We ran ωB97M-V/SMD//B3LYP-D4 with 12 explicit outer waters on the aqueous equilibrium [Ru(C4H4O6)(H2O)4]⁺ ⇌ [Ru(C4H3O6)(H2O)3] + H2O + H⁺ (ligand, in any protonation state: L-tartrate) (remark: this method missed its lab check; the method's mean absolute error on like measurements is 1.6 log units) and found that its pKa (25 °C) is 3.6 and its standard reaction Gibbs energy at 25 °C is 20.3 kJ/mol.

We ran r²SCAN-D4/SMD//B3LYP-D4 with no outer waters and a literature proton hydration energy on [NbO(OH)(H2O)4]²⁺(aq) ⇌ [NbO(OH)2(H2O)3]⁺(aq) + H⁺(aq) (remark: the same calculation in ωB97M-V/SMD missed its lab check; the method's mean absolute error on like measurements is 4.0 log units) and found that its pKa (25 °C) is -9.4.

When the ionization equilibrium [Ge(C6H5O7)(OH)2(H2O)]⁻ ⇌ H⁺ + [Ge(C6H4O7)(OH)2(H2O)]²⁻ in water (ligand, in any protonation state: citrate) is calculated with LC-ωPBE-D3(BJ)/SMD//B3LYP-D4 with no outer waters and a literature proton hydration energy (remark: the same calculation in ωB97M-V/SMD missed its lab check; the method's mean absolute error on like measurements is 4.1 log units), the pKa (25 °C) is 8.0.

We ran ωB97M-V/SMD//B3LYP-D4 with 12 explicit outer waters plus a DLPNO-CCSD(T) correction found without them on the protolytic equilibrium [TiCl3(OH)(H2O)2] ⇌ [TiOCl3(H2O)2]⁻ + H⁺ in aqueous medium (remark: the same calculation in ωB97M-V/SMD missed its lab check; the method's mean absolute error on like measurements is 1.9 log units) and found that its pKa (25 °C) is -3.1.

We ran DLPNO-CCSD(T)/CBS//B3LYP-D4 plus ωB97M-V/SMD solvation with no outer waters and a literature proton hydration energy on the aqueous deprotonation reaction [CoF2(H2O)4]⁺ → [CoF2(OH)(H2O)3] + H⁺ (remark: the same calculation in ωB97M-V/SMD missed its lab check; the method's mean absolute error on like measurements is 4.4 log units; a closed shell was kept, though an open one is lower) and found that its pKa (25 °C) is 1.8.

When the acid dissociation equilibrium [Ru(C3H4N2)(H2O)5]³⁺ ⇌ [Ru(C3H4N2)(OH)(H2O)4]²⁺ + H⁺ in water (ligand, in any protonation state: imidazole) is calculated with LC-ωPBE-D3(BJ)/SMD//B3LYP-D4 with no outer waters and a literature proton hydration energy (remark: the same calculation in ωB97M-V/SMD missed its lab check; the method's mean absolute error on like measurements is 4.1 log units), the pKa (25 °C) is -3.8.

When the aqueous equilibrium [Ni(NH2OH)(H2O)5]²⁺ ⇌ [Ni(NH2O)(H2O)5]⁺ + H⁺ (ligand, in any protonation state: hydroxylamine) is calculated with PBE0-D3(BJ)/SMD//B3LYP-D4 with 12 explicit outer waters (remark: the same calculation in ωB97M-V/SMD missed its lab check; the method's mean absolute error on like measurements is 2.2 log units), the pKa (25 °C) is 4.9.

When [V(H2O)6]²⁺(aq) ⇌ [V(OH)(H2O)5]⁺(aq) + H⁺(aq) is calculated with r²SCAN-D4/SMD//B3LYP-D4 with 12 explicit outer waters (remark: the same calculation in ωB97M-V/SMD missed its lab check; the method's mean absolute error on like measurements is 2.6 log units), the pKa (25 °C) is 5.4.

We ran PBE0-D3(BJ)/SMD//B3LYP-D4 with 12 explicit outer waters on the protolytic equilibrium [Zn(SO4)(H2O)5] ⇌ [Zn(SO4)(OH)(H2O)4]⁻ + H⁺ in aqueous medium (ligand, in any protonation state: sulfate) (remark: the same calculation in ωB97M-V/SMD missed its lab check; the method's mean absolute error on like measurements is 2.2 log units) and found that its pKa (25 °C) is 6.8.

We ran ωB97M-V/C-PCM//B3LYP-D4 with no outer waters and a literature proton hydration energy on [Ru(C3H3O4)(H2O)4]²⁺(aq) ⇌ [Ru(C3H2O4)(H2O)4]⁺(aq) + H⁺(aq) (ligand, in any protonation state: malonate) (remark: the same calculation in ωB97M-V/SMD missed its lab check) and found that its pKa (25 °C) is -8.1.

We ran ωB97M-V/SMD//B3LYP-D4 with 12 explicit outer waters on the aqueous equilibrium [Hf(H2O)8]⁴⁺ ⇌ [Hf(OH)(H2O)7]³⁺ + H⁺ (remark: this method missed its lab check; the method's mean absolute error on like measurements is 1.6 log units) and found that its pKa (25 °C) is 1.2 and its standard reaction Gibbs energy at 25 °C is 6.9 kJ/mol.

We ran PBE0-D3(BJ)/SMD//B3LYP-D4 with 12 explicit outer waters on the protolytic equilibrium [HfF2(OH)2(H2O)2] ⇌ [HfF2(OH)3(H2O)]⁻ + H⁺ in aqueous medium (remark: the same calculation in ωB97M-V/SMD missed its lab check; the method's mean absolute error on like measurements is 2.2 log units) and found that its pKa (25 °C) is 3.2.